Computed values

## SnCdO2 in P4mm, no. 99
GGA-PBEsol results
remark: doubtful: the average over energy may be far from the value at the Fermi level itself, and can even change the other way
electronic density of states near the Fermi level (within about 0.4 eV): 0.305 states/eV per atom

## ZrTa3Si2 in Pmc21, no. 26, (001) biaxial strain, ε = +1.5%
GGA-PBEsol results
electronic density of states near the Fermi level (within about 0.4 eV): 0.585 states/eV per atom
strain energy: 8.013 meV atom⁻¹
mean in-plane stress (negative in compression): 4.928 GPa

## ordered Fe2Al0.5Ga0.5O4 in F-43m, no. 216
r²SCAN results
electronic density of states near the Fermi level (within about 0.4 eV): 0.348 states/eV per atom
spin polarisation in the vicinity of the Fermi level: -100 %
highest spin moment of any atom: 3.921 μB

## Zr2Ti4NbN7 in R-3m, no. 166, at 12 GPa
GGA-PBE results
electronic density of states near the Fermi level (within about 0.4 eV): 0.389 states/eV per atom